Calculated properties

Q: What does HSEsol give for LiLaOS [P4/nmm]?
A: The calculated smallest valence-to-conduction band gap at the same k-point is 4.072 eV.

Task: estimate the GGA-PBEsol result for Al4P3N [R3m].
Answer: calculated smallest valence-to-conduction band gap at the same k-point 0.364 eV

Q: What does HSE give for In3GaAlP5 [Imm2]?
A: The calculated smallest valence-to-conduction band gap at the same k-point is 1.935 eV.

Q: What does AM05 give for LuAl₂N₃ [Imm2]?
A: The calculated smallest valence-to-conduction band gap at the same k-point is 2.133 eV.